{"formula": "manganese cadmium sulfide (MnCd2S3)", "sg": "I-4m2", "xc": "HSE", "net magnetization [μB/atom]": 0.0}
{"formula": "Co4N", "sg": "Pm-3m", "xc": "WC", "net magnetization [μB/atom]": 1.2}
{"formula": "CoS2O5", "sg": "C2/c", "xc": "r²SCAN", "net magnetization [μB/atom]": 0.0}
{"formula": "platinum cobalt iridium oxide (PtCoIr2O6)", "sg": "P2/m", "xc": "r²SCAN", "net magnetization [μB/atom]": 0.0}
{"formula": "lithium iron sulfide (LiFeS2)", "sg": "P-3m1", "xc": "GGA-PBE", "net magnetization [μB/atom]": 0.3}
{"formula": "SbVS4", "sg": "P-6m2", "case": "spins alternating (0001) planes", "xc": "PBE+D3(BJ)", "net magnetization [μB/atom]": 0.0}
{"formula": "thortveitite-type V2Mn2O7", "case": "uniaxial [010] strain of +2.4%", "xc": "GGA-PBE", "net magnetization [μB/atom]": 0.9}
{"formula": "MnFeCo2", "sg": "P4mm", "xc": "GGA-PBEsol", "remark": "doubtful", "net magnetization [μB/atom]": 0.6}